the reaction AlCl3I* → AlCl2I* + Cl* on Al-terminated θ-CuAl2(001)
functional: harmonic transition-state theory on rev-vdW-DF2
remark: this method missed its lab check on barriers
log10(k_f/s⁻¹) at 200 °C: 10.6
log10(k_f/s⁻¹) at 300 °C: 11.0
log10(k_f/s⁻¹) at 400 °C: 11.3
log₁₀(k_−1/s⁻¹), reverse step, per site with θ = 1 for each reacting adsorbate, T = 300 °C: 9.3

vacancy-compensated Zn-substituted B1-Al₀.₆₇Sc₀.₃₃N (dopant cation fraction 12.5%, 4.17% of N sites empty), cell and ions relaxed to zero stress, single Al₂₆Sc₁₆Zn₆N₄₆ SQS cell
functional: LDA
remark: the same calculation in r2SCAN+rVV10 missed its lab check
relative energy (wurtzite phase = 0): -4.7 meV per formula unit

Sn₂Ag₂Ba (I4/mmm, no. 139), r²SCAN geometry
functional: HSE06 + Boltzmann transport with a constant mean free path
remark: not checked against measurements
three-axis-averaged transverse orbital Δρ/ρ(0) at Bℓ = 100 T nm (ℓ the mean free path): 0.85 %
three-axis-averaged transverse orbital Δρ/ρ(0) at Bℓ = 1000 T nm (ℓ the mean free path): 26 %
orbital Δρ_∥/ρ_0 averaged over three axes at Bℓ = 100 T·nm: 0.27 %
orbital Δρ_∥/ρ_0 averaged over three axes at Bℓ = 1000 T·nm: 9.3 %

wurtzite-structure GaN containing 12.5 at.% zinc and 4.17 at.% tungsten relative to total cations, σ = 0, monodomain, single SQS configuration, Ga₄₀Zn₆W₂N₄₈
functional: LDA
remark: the same calculation in r2SCAN+rVV10 missed its lab check
piezoelectric charge coefficient (d33): 3.4 pm/V
piezoelectric charge coefficient (d31): -1.7 pm/V
piezoelectric charge coefficient (d15): -3.2 pm/V
substrate-clamped piezoelectric response d33,f along c: 2.43 pm/V

dissociation of adsorbed Ti(C₂H₅)(CH₃)Cl₂ into adsorbed Ti(CH₃)Cl₂ and C₂H₅ on the Al-terminated Al₃Ti(110) surface
functional: harmonic transition-state theory on rev-vdW-DF2
remark: this method missed its lab check on barriers
log10(k_f/s⁻¹) at 200 °C: 8.0
log10(k_f/s⁻¹) at 300 °C: 9.1
log10(k_f/s⁻¹) at 400 °C: 9.9
log₁₀(k_−1/s⁻¹), reverse step, per site with θ = 1 for each reacting adsorbate, T = 300 °C: 10.0

bare Ru(0001), reaction MoO2Cl2 → MoOCl2* + O* at a full inhibitor layer of 3-hexyne (bound by hexyne → C6H9* + ½ H2; 3.2 per nm²), 1.57 nm² cell, gas at 10 Pa
functional: transition-state theory on rev-vdW-DF2//r²SCAN+rVV10
remark: not checked against measurements; from a constrained structure, not a true saddle; the inhibitors move aside, over an unknown barrier; the top may be a constrained point on the way into the layer; with estimated vibrations
E_a(from adsorbed state, 400 °C) in the Arrhenius rate law: 1.22 eV
log k (base 10, k in s⁻¹) for the surface reaction from the adsorbed state at 400 °C: 3.5
log10 k_r (reverse reaction, k_r in s⁻¹) at 400 °C: 4.7
log10 of the forward rate per site in s⁻¹ at 400 °C, ignoring the reverse reaction: -5.7

elementary step CH₃CNC(CH₃)NC(CH₂)CH₂* → CH₂C(CH₂)NC(CH₃)NCCH₂* + H* on the Ni-terminated (100) surface of δ-Ni₂Si (axes b < a < c)
functional: rev-vdW-DF2
remark: not checked against measurements
Δ_rE for separately adsorbed species: 0.08 eV

electron-impact ion-pair formation from gas-phase SnCl₂I giving SnClI⁺ and Cl⁻
functional: ωB97M-V//ωB97X-D3(BJ)
remark: not checked against measurements
0 K thermochemical limit for the reaction: 7.60 eV

otherwise clean Si(001)-2×1, band of the Si-Si stretch of Si bonded to two Si (mixed with the motion of the slab's own bonds; one mode per cell) at the reacting site after the step SiH2* → Si* + H2(g) (bridging the two atoms of one dimer (Si and Si)), 2.4 nm² cell
functional: PBEsol
remark: the product may have lower forms
ν̃_harm: 463 cm^-1

ligand-exchange intermediate for TaF₅(g) + BCl₃(g) → TaClF₄(g) + BCl₂F(g), singlet, both breaking and forming bonds present
functional: ωB97M-V//ωB97X-D3(BJ)
remark: not checked against measurements
enthalpy at 298 K with respect to the infinitely separated reactants: -29.7 kJ/mol

Ni-site Si at the (110) twin boundary in NiSi (MnP structure type), interface area per antisite atom A = 0.68 nm²
functional: PBEsol
remark: not checked against measurements; the fracture surfaces are metastable
antisite-induced change in the ideal work of separation, per antisite atom, in the Rice-Wang model (negative if cohesion is weakened), antisite atom at the lowest-energy site on either fracture surface: -1.83 eV

ruthenium monosilicide (Pm3̄m, no. 221), interstitial O atom
functional: RPBE + defect scattering theory
remark: not checked against measurements; may not be converged with the cell's size
residual resistivity per atomic percent in the dilute limit: 11.3 μΩ cm per at.%

electron-induced cleavage of a free Cr(OH)₂ molecule into neutral Cr(OH), the OH⁺ fragment ion and 2 outgoing electrons
functional: PBE0-D3(BJ)//ωB97X-D3(BJ)
remark: not checked against measurements
0 K thermochemical limit for the reaction: 16.93 eV

wurtzite Al₀.₇₅Sc₀.₂₅N doped with 2.08% La on the cation sites, σ = 0, monodomain, single SQS configuration, Al₃₅Sc₁₂LaN₄₈
functional: r²SCAN+rVV10
clamped-ion contribution to the piezoelectric constant e33: -0.52 C/m²
ion-relaxation contribution to e33: 2.74 C/m²
clamped-ion component C33 of the elastic tensor: 383 GPa

isolated Ru adatom at the A step of stepped Ni(111) (square microfacet)
functional: transition-state theory on r²SCAN+rVV10 with RPBE's prefactor
remark: this method missed its lab check on barriers
rate constant k(25 °C) per path for descent of the step by hopping: 0.33 s⁻¹
rate constant k(100 °C) per path for descent of the step by hopping: 120 s⁻¹
rate constant k(250 °C) per path for descent of the step by hopping: 94000 s⁻¹
rate constant k(400 °C) per path for descent of the step by hopping: 3.8e+06 s⁻¹

gas-phase dissociative ionization e⁻ + Te(iPr)Cl → TeCl + iPr⁺ + 2 e⁻
functional: PBE0-D3(BJ)//ωB97X-D3(BJ)
remark: not checked against measurements
0 K thermochemical limit for the reaction: 9.42 eV

Si-terminated NiSi₂(111) slab with adsorbed cyclo[CCHCHCHCH]
functional: r²SCAN+rVV10//rev-vdW-DF2
remark: the same calculation in rev-vdW-DF2 missed its lab check
formation energy (reference species: CH₄(g), H₂(g)): 6.20 eV

F/TiN(111) (1 ML, adsorbed at the next-layer N sites), reaction F* + HfCl4 → Cl* + HfFCl3, 0.93 nm² supercell
functional: RPBE//r²SCAN+rVV10
remark: r2SCAN+rVV10 missed its lab check on barriers
activation barrier from the adsorbed state: 1.50 eV
ΔE_TS (vs. separated reactants): 1.76 eV

Y_ad on free-standing ML 2H-MoS₂
functional: HSE06
remark: such values missed their lab check
(1+/2+) CTL above the VBM: 0.62 eV
(1+/2+) CTL below the CBM: 1.60 eV
defect level ε(+2/+1) with respect to the vacuum level: -5.75 eV

C in place of one Si atom 5.1 Å below the Si-terminated C49-TiSi2(021) surface, axes a < c < b
functional: BEEF-vdW on rescaled rev-vdW-DF2 geometries
remark: the same calculation in rev-vdW-DF2 missed its lab check on pure metals; the real surface would probably be partly covered by its own adatoms
substitution energy E_subst with CH₄ gas minus 2 H₂ as the C source and solid Si as the Si sink: 4.22 eV

Ir on W's site in amorphous WN, mean over sites
functional: r²SCAN
remark: not checked against measurements; a learned potential made the glass
substitution energy with bulk Ir and bulk W as reference states: 1.59 eV

Si0.5Ge0.5(100)-(2×1), with one H on each dimer atom, then modified (added HF: 2.4 per nm²), recoil ejection of GeH2 from the surface, kick along the outward normal to the group GeH2 as a whole, which has 1 Ge-Si and 1 Ge-Ge bonds to the surface and whose Ge lies 2.98 Å below the highest atom, 1.22 nm² cell at 0 K, one trajectory after a recoil of 5.64 eV
functional: r²SCAN molecular dynamics
maximum restoring force on GeH₂: 3.30 eV/Å
height gain of the GeH₂ at peak restoring force: 1.07 Å
polar angle of the GeH₂ flight direction upon escape from the surface: 5 degrees
tangential translational energy of the GeH₂ fragment as it breaks free of the surface: 0.00 eV
kinetic energy of the GeH₂ group about its centre of mass as it comes free: 0.05 eV
instantaneous kinetic energy of the substrate atoms as the GeH₂ breaks clear: 0.81 eV

solid Ga(dmap)2Cl, molecular solid crystallizing in P1̄, primitive cell containing 2 formula units
functional: rev-vdW-DF2
mean r(Ga–Cl): 2.240 Å
mean r(Ga–O): 1.870 Å
mean r(Ga–N): 2.182 Å
smallest intermolecular O–H separation: 2.27 Å
smallest intermolecular C–H separation: 2.84 Å
closest intermolecular H···H contact: 2.33 Å

the gas-phase dissociation MgCl(OH) → Mg(OH) + Cl
functional: ωB97M-V//ωB97X-D3(BJ)
remark: not checked against measurements
bond dissociation energy at 0 K: 4.87 eV

cubic boron phosphide, interstitial As atom, in the q = -1 charge state
functional: HSE06
remark: from a small supercell, whose images affect the defect strongly
distance between As and its 2nd closest neighboring P atom: 2.49 Å
radial As–P force constant k_r (2nd closest neighbouring P atom): 5.1 eV/Å²
3rd shortest As–P interatomic distance: 2.54 Å
k_stretch(As–P) for the 3rd nearest P: 4.9 eV/Å²

gaseous GaMe2, name: dimethylgallium
functional: CCSD(T)//ωB97X-D3(BJ)
remark: not checked against measurements
vertical ionization potential: 6.99 eV
IE_ad: 5.95 eV
vertical electron affinity (VEA): 0.68 eV
adiabatic electron affinity (EA_a): 1.05 eV
vertical photodetachment energy of the anion: 1.33 eV

wurtzite GaN with Dy on 16.7% of the cation sites, stress-free, one quasi-random Ga40Dy8N48 cell, uniform polarization reversal through the layered hexagonal structure
functional: HSE06 on r²SCAN+rVV10 geometries
remark: 4f levels left out
calculated E_g (at the transition state): 2.31 eV

clean wurtzite ZnO(101̄0) surface, reaction Zn* + NbCl5(g) → [1 Nb in Zn's place, with 3 Cl adsorbed]* + ZnCl2(g) at a top Zn atom (originally bonded to 3 O), 1.34 nm² surface cell
functional: rev-vdW-DF2//r²SCAN+rVV10
remark: not checked against measurements
reaction energy of the conversion: -3.65 eV

Si₃N₄ film on the Si(001) substrate, N atom (bonded to 3 Si at 1.70 to 1.73 Å; 3.8 Å into the amorphous Si3N4 from the interface) in a stack
functional: r²SCAN ΔSCF on HSE06 geometries
remark: atoms' shifts narrowly missed their lab check; one small model of the interface
N 1s BE shift (reference: mean peak position inside the amorphous Si₃N₄ film): -0.42 eV

a-InGaZnO (In:Ga:Zn = 5:1:6), O atom (bonded to 4 Zn at 1.90 to 2.02 Å), sample 2, generated by quenching, no defect introduced
functional: HSE06 on r²SCAN geometries
remark: such values missed their lab check; a learned potential made the glass
C_Q (e²qQ/h) of ¹⁷O: -1.72 MHz

osmium monosilicide (Pm3̄m, no. 221), interstitial N atom
functional: r²SCAN
remark: not checked against measurements
defect formation energy relative to the lowest-energy N site at the Os-rich limit where a native defect becomes spontaneous: 2.01 eV
defect formation energy relative to the lowest-energy N site at the Si-rich limit where a native defect becomes spontaneous: 2.28 eV
defect formation energy relative to the lowest-energy N site, with chemical potentials halfway between their extremes: 1.48 eV

the gas-phase ligand exchange Ga(CH3)3 + AlCl3 → Ga(CH3)2Cl + Al(CH3)Cl2
functional: ωB97X-D3(BJ)
distance between the newly bonded Ga and Cl atoms in the first product: 2.17 Å
Mayer bond order (MBO) of the newly formed Ga–Cl bond in the first product: 1.04
partial atomic charge (Hirshfeld) on Ga in product 1: 0.53 e
length of the new aluminum–carbon bond in the second reaction product: 1.93 Å
MBO of the newly formed Al–C bond in product 2: 1.13
Hirshfeld atomic charge of Al in the second reaction product: 0.56 e